LuFe$_{4}$B$_{2}$ (Cmmm) / a learned potential, which relaxed it where DFT didn't / relaxed volume (MLIP only) 10.68 Å^3/atom / formation energy ΔE$_{f}$ predicted by a machine-learned interatomic potential (MLIP) for its own relaxed structure -0.219 eV per atom / ΔE$_{hull}$ from MLFF-only structural relaxation 107 meV per atom
antimony trisulfide (Pnma) / a learned potential, which relaxed it where DFT didn't / relaxed volume (MLIP only) 27.16 Å^3/atom / formation energy ΔE$_{f}$ predicted by a machine-learned interatomic potential (MLIP) for its own relaxed structure -0.214 eV per atom / ΔE$_{hull}$ from MLFF-only structural relaxation 100 meV per atom
BeHfF6 (P-4) / a learned potential, which relaxed it where DFT didn't / relaxed volume (MLIP only) 12.51 Å^3/atom / formation energy ΔE$_{f}$ predicted by a machine-learned interatomic potential (MLIP) for its own relaxed structure -3.680 eV per atom / ΔE$_{hull}$ from MLFF-only structural relaxation 187 meV per atom
LiBeN (P21/c) / the learned potential PET-MAD, at its own relaxed structure and not DFT's / relaxed volume (MLIP only) 8.42 Å^3/atom / formation energy ΔE$_{f}$ predicted by a machine-learned interatomic potential (MLIP) for its own relaxed structure -1.003 eV per atom / ΔE$_{hull}$ from MLFF-only structural relaxation -96 meV per atom
Fe$_{2}$VO$_{2}$F$_{4}$ (Cm) / a learned potential, which relaxed it where DFT didn't / relaxed volume (MLIP only) 11.06 Å^3/atom / formation energy ΔE$_{f}$ predicted by a machine-learned interatomic potential (MLIP) for its own relaxed structure -2.379 eV per atom / ΔE$_{hull}$ from MLFF-only structural relaxation 118 meV per atom
Pb$_{2}$InF$_{7}$ (C2/m) / the learned potential PET-MAD, at its own relaxed structure and not DFT's / relaxed volume (MLIP only) 17.11 Å^3/atom / formation energy ΔE$_{f}$ predicted by a machine-learned interatomic potential (MLIP) for its own relaxed structure -2.633 eV per atom / ΔE$_{hull}$ from MLFF-only structural relaxation 70 meV per atom
LiBeVO4 (Cc) / a learned potential, which relaxed it where DFT didn't / relaxed volume (MLIP only) 9.81 Å^3/atom / formation energy ΔE$_{f}$ predicted by a machine-learned interatomic potential (MLIP) for its own relaxed structure -2.567 eV per atom / ΔE$_{hull}$ from MLFF-only structural relaxation 77 meV per atom
LiLuPtAl (F-43m) / the learned potential PET-MAD, at its own relaxed structure and not DFT's / relaxed volume (MLIP only) 16.77 Å^3/atom / formation energy ΔE$_{f}$ predicted by a machine-learned interatomic potential (MLIP) for its own relaxed structure -0.918 eV per atom / ΔE$_{hull}$ from MLFF-only structural relaxation 12 meV per atom
Zr$_{4}$Fe$_{3}$Ge$_{4}$ (Pm) / a learned potential, which relaxed it where DFT didn't / relaxed volume (MLIP only) 16.71 Å^3/atom / formation energy ΔE$_{f}$ predicted by a machine-learned interatomic potential (MLIP) for its own relaxed structure -0.562 eV per atom / ΔE$_{hull}$ from MLFF-only structural relaxation 106 meV per atom
Cu$_{8}$Hg$_{2}$S$_{7}$ (C2) / the learned potential PET-MAD, at its own relaxed structure and not DFT's / relaxed volume (MLIP only) 21.69 Å^3/atom / formation energy ΔE$_{f}$ predicted by a machine-learned interatomic potential (MLIP) for its own relaxed structure -0.168 eV per atom / ΔE$_{hull}$ from MLFF-only structural relaxation 82 meV per atom
KSrRuO$_{4}$ (P4/nmm) / a learned potential, which relaxed it where DFT didn't / relaxed volume (MLIP only) 13.87 Å^3/atom / formation energy ΔE$_{f}$ predicted by a machine-learned interatomic potential (MLIP) for its own relaxed structure -1.869 eV per atom / ΔE$_{hull}$ from MLFF-only structural relaxation 3 meV per atom
EuSO$_{3}$ (P2$_{1}$/m) / the learned potential PET-OMATPES, at its own relaxed structure and not DFT's / relaxed volume (MLIP only) 13.65 Å^3/atom / formation energy ΔE$_{f}$ predicted by a machine-learned interatomic potential (MLIP) for its own relaxed structure -2.288 eV per atom / ΔE$_{hull}$ from MLFF-only structural relaxation 84 meV per atom
LiV$_{3}$O$_{2}$N$_{2}$ (Pmma) / the learned potential PET-OMATPES, at its own relaxed structure and not DFT's / relaxed volume (MLIP only) 8.60 Å^3/atom / formation energy ΔE$_{f}$ predicted by a machine-learned interatomic potential (MLIP) for its own relaxed structure -1.821 eV per atom / ΔE$_{hull}$ from MLFF-only structural relaxation 126 meV per atom
BeAlBO4 (Cc) / a learned potential, which relaxed it where DFT didn't / relaxed volume (MLIP only) 7.95 Å^3/atom / formation energy ΔE$_{f}$ predicted by a machine-learned interatomic potential (MLIP) for its own relaxed structure -2.933 eV per atom / ΔE$_{hull}$ from MLFF-only structural relaxation 196 meV per atom
Ba$_{3}$Pb$_{3}$V$_{4}$O$_{16}$ (P1) / a learned potential, which relaxed it where DFT didn't / relaxed volume (MLIP only) 15.40 Å^3/atom / formation energy ΔE$_{f}$ predicted by a machine-learned interatomic potential (MLIP) for its own relaxed structure -2.500 eV per atom / ΔE$_{hull}$ from MLFF-only structural relaxation 13 meV per atom
BaMnO$_{2}$ (Pna2$_{1}$) / a learned potential, which relaxed it where DFT didn't / relaxed volume (MLIP only) 18.07 Å^3/atom / formation energy ΔE$_{f}$ predicted by a machine-learned interatomic potential (MLIP) for its own relaxed structure -2.413 eV per atom / ΔE$_{hull}$ from MLFF-only structural relaxation 84 meV per atom
CuBO$_{3}$ (R-3c) / a learned potential, which relaxed it where DFT didn't / relaxed volume (MLIP only) 8.38 Å^3/atom / formation energy ΔE$_{f}$ predicted by a machine-learned interatomic potential (MLIP) for its own relaxed structure -1.477 eV per atom / ΔE$_{hull}$ from MLFF-only structural relaxation 240 meV per atom
PbCuF$_{4}$ (P2$_{1}$/c) / the learned potential PET-MAD, at its own relaxed structure and not DFT's / relaxed volume (MLIP only) 14.54 Å^3/atom / formation energy ΔE$_{f}$ predicted by a machine-learned interatomic potential (MLIP) for its own relaxed structure -2.099 eV per atom / ΔE$_{hull}$ from MLFF-only structural relaxation 44 meV per atom
LuBiF$_{6}$ (P-6) / a learned potential, which relaxed it where DFT didn't / relaxed volume (MLIP only) 13.55 Å^3/atom / formation energy ΔE$_{f}$ predicted by a machine-learned interatomic potential (MLIP) for its own relaxed structure -3.363 eV per atom / ΔE$_{hull}$ from MLFF-only structural relaxation 35 meV per atom
CoS$_{4}$ (Cmcm) / the learned potential PET-OMATPES, at its own relaxed structure and not DFT's / relaxed volume (MLIP only) 19.53 Å^3/atom / formation energy ΔE$_{f}$ predicted by a machine-learned interatomic potential (MLIP) for its own relaxed structure -0.222 eV per atom / ΔE$_{hull}$ from MLFF-only structural relaxation 51 meV per atom
ThVF$_{6}$ (Fm-3m) / the learned potential PET-OMATPES, at its own relaxed structure and not DFT's / relaxed volume (MLIP only) 19.82 Å^3/atom / formation energy ΔE$_{f}$ predicted by a machine-learned interatomic potential (MLIP) for its own relaxed structure -3.829 eV per atom / ΔE$_{hull}$ from MLFF-only structural relaxation 90 meV per atom
Gd$_{2}$CF$_{2}$ (P-3m1) / the learned potential PET-OMATPES, at its own relaxed structure and not DFT's / relaxed volume (MLIP only) 15.38 Å^3/atom / formation energy ΔE$_{f}$ predicted by a machine-learned interatomic potential (MLIP) for its own relaxed structure -2.611 eV per atom / ΔE$_{hull}$ from MLFF-only structural relaxation -90 meV per atom
Sr$_{3}$Ag$_{2}$Zn$_{4}$Ga$_{6}$ (I4/mmm) / the learned potential PET-MAD, at its own relaxed structure and not DFT's / relaxed volume (MLIP only) 20.57 Å^3/atom / formation energy ΔE$_{f}$ predicted by a machine-learned interatomic potential (MLIP) for its own relaxed structure -0.406 eV per atom / ΔE$_{hull}$ from MLFF-only structural relaxation 6 meV per atom
NiMnSO$_{5}$ (C2/c) / a learned potential, which relaxed it where DFT didn't / relaxed volume (MLIP only) 11.36 Å^3/atom / formation energy ΔE$_{f}$ predicted by a machine-learned interatomic potential (MLIP) for its own relaxed structure -1.641 eV per atom / ΔE$_{hull}$ from MLFF-only structural relaxation 90 meV per atom
MnPtBe (P-62m) / a learned potential, which relaxed it where DFT didn't / relaxed volume (MLIP only) 13.15 Å^3/atom / formation energy ΔE$_{f}$ predicted by a machine-learned interatomic potential (MLIP) for its own relaxed structure -0.432 eV per atom / ΔE$_{hull}$ from MLFF-only structural relaxation 104 meV per atom
Hf$_{3}$Nb$_{2}$Ir$_{3}$ (P6$_{3}$/mcm) / a learned potential, which relaxed it where DFT didn't / relaxed volume (MLIP only) 17.86 Å^3/atom / formation energy ΔE$_{f}$ predicted by a machine-learned interatomic potential (MLIP) for its own relaxed structure -0.749 eV per atom / ΔE$_{hull}$ from MLFF-only structural relaxation 9 meV per atom
HfBBi (P-3m1) / the learned potential PET-MAD, at its own relaxed structure and not DFT's / relaxed volume (MLIP only) 19.48 Å^3/atom / formation energy ΔE$_{f}$ predicted by a machine-learned interatomic potential (MLIP) for its own relaxed structure -0.606 eV per atom / ΔE$_{hull}$ from MLFF-only structural relaxation 26 meV per atom
Os$_{2}$Rh$_{3}$Ir (R-3) / the learned potential PET-MAD, at its own relaxed structure and not DFT's / relaxed volume (MLIP only) 13.91 Å^3/atom / formation energy ΔE$_{f}$ predicted by a machine-learned interatomic potential (MLIP) for its own relaxed structure 0.067 eV per atom / ΔE$_{hull}$ from MLFF-only structural relaxation 74 meV per atom
Ba$_{2}$Ca$_{3}$Gd$_{2}$Te$_{8}$ (P2) / the learned potential PET-OMATPES, at its own relaxed structure and not DFT's / relaxed volume (MLIP only) 37.09 Å^3/atom / formation energy ΔE$_{f}$ predicted by a machine-learned interatomic potential (MLIP) for its own relaxed structure -1.855 eV per atom / ΔE$_{hull}$ from MLFF-only structural relaxation 57 meV per atom
Sr$_{2}$CoO$_{4}$ (Ama2) / a learned potential, which relaxed it where DFT didn't / relaxed volume (MLIP only) 15.37 Å^3/atom / formation energy ΔE$_{f}$ predicted by a machine-learned interatomic potential (MLIP) for its own relaxed structure -2.265 eV per atom / ΔE$_{hull}$ from MLFF-only structural relaxation 79 meV per atom
NbTeI2 (C2/m) / the learned potential PET-MAD, at its own relaxed structure and not DFT's / relaxed volume (MLIP only) 33.97 Å^3/atom / formation energy ΔE$_{f}$ predicted by a machine-learned interatomic potential (MLIP) for its own relaxed structure -0.532 eV per atom / ΔE$_{hull}$ from MLFF-only structural relaxation 71 meV per atom
KBa$_{2}$Al$_{2}$P$_{4}$ (C2/c) / a learned potential, which relaxed it where DFT didn't / relaxed volume (MLIP only) 26.77 Å^3/atom / formation energy ΔE$_{f}$ predicted by a machine-learned interatomic potential (MLIP) for its own relaxed structure -0.882 eV per atom / ΔE$_{hull}$ from MLFF-only structural relaxation 117 meV per atom